Q: What does r2SCAN meta-GGA give for yttrium-doped Hf<sub>0.5</sub>Zr<sub>0.5</sub>O<sub>2</sub> in the polar Pca2_1 phase, Y on 12.5% of cation sites with compensating V_O on 3.12% of O sites (ε<sub>biax</sub> = -2%, (001) film, one Hf<sub>14</sub>Zr<sub>14</sub>Y<sub>4</sub>O<sub>62</sub> SQS, monodomain, axes: 1 long, 3 along P (P = 0 in fluorite)) (remark: not checked against measurements)?
A: The elastic constant C<sub>11</sub> is 383 GPa, the elastic constant C<sub>22</sub> is 396 GPa, the elastic constant C<sub>33</sub> is 417 GPa, the elastic constant C<sub>23</sub> is 152 GPa, the elastic constant C<sub>13</sub> is 132 GPa and the elastic constant C<sub>12</sub> is 186 GPa.

Task: estimate the r2SCAN meta-GGA result for the O-vacancy pair (O<sub>N</sub>–V<sub>B</sub>) in h-BN (-2 charge state, lattice parameters fixed at experimental values) (remark: such values missed their lab check).
Answer: N 1s initial-state CLS (binding-energy scale, perfect-crystal reference) of one atom at a distance of 3.6 Å from the defect centre -1.53 eV, ΔE<sub>B</sub>(N 1s) relative to the perfect crystal (initial state, mean of 2 atoms 4.0 Å from the defect centre) -1.98 eV and ΔE<sub>B</sub>(N 1s) relative to the perfect crystal (initial state, mean of 2 atoms 4.4 Å from the defect centre) -1.97 eV

Q: What does LC-ωPBE-D3(BJ)/SMD//B3LYP-D4 give for the aqueous etch step in which H2O, aided by ethylenediamine (en), breaks the Si-O bond of the SiO<sub>2</sub> model cluster Si(OSiH<sub>3</sub>)(OH)<sub>2</sub>-OSiH<sub>3</sub> (associative attack at 1 molar etchant, with 3 more water molecules included explicitly) (remark: this method missed its lab check)?
A: The overall free-energy barrier ΔG‡ (25 °C, largest climb from the reactants or any earlier minimum) is 58.2 kJ mol⁻¹ and the lg(k/s⁻¹) per bond from Eyring theory at 25 °C and c(etchant) = 1 mol/L is 2.6.

Q: What does r²SCAN + T-matrix and Boltzmann transport give for N incorporated on the O sublattice (N<sub>O</sub>) in m-ZrO<sub>2</sub> (threefold-coordinated O site, -1 charge state, free-carrier scattering neglected, defect concentration 1×10²⁰ cm⁻³) (remark: this method missed its lab check on dopants that give free carriers; the defect's scattering is probably a little low; the host's anharmonic force constants fit less well than usual)?
A: The defect contribution to the mean phonon scattering rate at 1.5 THz is 0.16 ns⁻¹, the defect contribution to the mean phonon scattering rate at 2 THz is 0.49 ns⁻¹, the defect contribution to the mean phonon scattering rate at 3 THz is 4.5 ns⁻¹, the defect contribution to the mean phonon scattering rate at 4 THz is 17 ns⁻¹, the defect contribution to the mean phonon scattering rate at 6 THz is 15 ns⁻¹ and the defect contribution to the mean phonon scattering rate at 8 THz is 21 ns⁻¹.